First-principles data

- Nb3TiN3 (Immm): r²SCAN ΔHf -1.3 eV atom⁻¹
- monoclinic Hf₂VWC₄ (C2/m, monoclinic): SevenNet-0 (machine-learned potential) ΔHf -0.6 eV atom⁻¹
- trigonal TaW₄MoP₆ (P3m1, trigonal): r²SCAN volume per atom 17 Å³ per atom
- tetragonal ordered PbTe₀.₅Se₀.₅ (P4/mmm, tetragonal): r²SCAN volume per atom 29 Å³ per atom
- Y4P3Bi (Pm-3m): r²SCAN volume per atom 25 Å³ per atom
- orthorhombic Fe₂BC₃ (Fmm2, orthorhombic): HSE12s (remark: doubtful: it relaxed to a cell whose proportions differ from the given one's by over 8%) net magnetic moment μ 1.1 μB/atom
- tetragonal TaRu (P4/mmm, tetragonal): BLYP D(E) averaged from about 0.2 eV below to about 0.2 eV above EF 1.101 states/eV per atom, Fermi-surface average of vF 4.586 10⁵ m/s
- ZrAu7 (Fm-3m): GGA-PBEsol Poisson's ratio (Hill) 0.419, longitudinal wave velocity of the polycrystalline aggregate 3.418 km s⁻¹, aggregate shear-wave velocity VS 1.273 km s⁻¹, Debye temperature from elastic wave velocities 165.4 K